Computed values

[r2SCAN shifted to the HSE06 gap] K₂ZnSi (Cmcm, No. 63): n∞ = 2.90, electronic contribution to the dielectric constant = 8.41, n at 589 nm = 4.25, long-wavelength Δn = 0.537, birefringence at 589 nm = 1.906, direct absorption edge (α = 1 μm⁻¹) = 1.11 eV
[r2SCAN shifted to the HSE06 gap] RbSiH5 (Ima2): n∞ = 1.76, electronic contribution to the dielectric constant = 3.09, n at 589 nm = 1.81, long-wavelength Δn = 0.105, birefringence at 589 nm = 0.128, Vd = 20
[r2SCAN+rVV10 shifted to the HSE06 gap] C12H12Br2N8 (C2/c): n∞ = 1.78, electronic contribution to the dielectric constant = 3.17, n at 589 nm = 1.83, long-wavelength Δn = 0.292, birefringence at 589 nm = 0.335, Vd = 22
[r2SCAN shifted to the HSE06 gap] K₃Ge₂Nb₃O₁₃ (P6̄2m, No. 189): n∞ = 2.02, electronic contribution to the dielectric constant = 4.06, n at 589 nm = 2.08, long-wavelength Δn = 0.103, birefringence at 589 nm = 0.130, Vd = 21